DFT results

Q: What does HSE06 ΔSCF on r²SCAN geometries give for the O–Al complex (O_i–Al_Si) in elemental silicon (Si) (charge +1, atom: Si with 1 O at 1.81 Å and 3 Si at 2.33 to 2.48 Å, 1.8 Å from the defect) (remark: such values missed their lab check; one k-point can split like atoms by about 0.3 eV; the frozen core may make Si's shifts 10 to 20% too large)?
A: The Si 2p binding energy shift with respect to the pristine bulk is 1.68 eV.

Task: estimate the HSE06 ΔSCF result for a Si atom (bonded to 4 O at 1.60 to 1.62 Å; 4.6 Å into the amorphous SiO2 from the interface) in a stack of SiO2 on Si(110) (model 2) (remark: atoms' shifts narrowly missed their lab check; one small model of the interface; the frozen core made Si's shifts 12% too large in test molecules; includes this model's interface dipole).
Answer: EB − ⟨EB⟩ for Si 2p (average taken inside the Si layer) 3.98 eV